DFT results

formula  space group  method  states at the Fermi level per eV per atom of its element (W 5d)  states at the Fermi level per eV per atom of its element (Rh 4d)
WRh₂  Pnma  r²SCAN  0.45  0.42